Calculated properties

## H interstitial close to the Ge(001)/GeO$_{2}$ interface, 5.0 Å deep in the amorphous GeO$_{2}$ measured from interface #1, number of O bonds 1 for charge +1 e and 1 for charge -1 e
r2SCAN meta-GGA results
remark: one site in one model; a metastable level in HSE06; the H stays a proton, with its electrons on the stack's own atoms; not converged with the cell's size; its depth differs with its charge; the same calculation in HSE06 missed its lab check
Fermi energy relative to the Ge VBM at which charge states +1 and 0 are equally stable: 0.15 eV

## O interstitial close to the Ge(001)/HfO$_{2}$ interface, 1.1 Å into the Ge from interface 1, the upper (001) face of Ge against HfO2, bonded to 2 Ge at charge +2, bonded to 1 Ge + 1 Hf at charge -2
HSE06 hybrid DFT results
remark: one site in one model; one charge is only metastable; includes a wider rearrangement of the stack; its rebonding leaves an atom further out short of a bond; not converged with the cell's size; its depth differs with its charge; this method missed its lab check
Fermi energy relative to the Ge VBM at which charge states 0 and -1 are equally stable: 1.71 eV
trap depth below the Ge conduction band, 0/-1 transition: -1.04 eV
0/-1 CTL referenced to the VBM of amorphous HfO$_{2}$: 3.58 eV
depth of the (0/-1) defect level below the conduction band edge of amorphous HfO$_{2}$: 1.97 eV
Fermi energy relative to the Ge VBM at which charge states 0 and -2 are equally stable: 1.07 eV
trap depth below the Ge conduction band, 0/-2 transition: -0.41 eV